compound & space group & method & result \\
\hline
Ag2AlO(BO3) & Pna21 & r2SCAN & theoretical E$_{g}$ 1.41 eV \\
Sc$_{8}$Ti$_{10}$N$_{21}$ & C2/m, #12 & r2SCAN & density 4.36 g/cm3; E$_{compound}$ − E$_{competing}$ phases 90 meV per atom; cohesive energy per atom 6.43 eV per atom; Fermi-level density of states 0.15 per eV per atom \\